Within r2SCAN+rVV10, Pb8TlO4Br9 (#85) is found to have an electron effective mass of 0.85 m_e.

V4NiCuO12 (#5) was studied in r2SCAN+U, where its electron effective mass equals 8.60 m_e.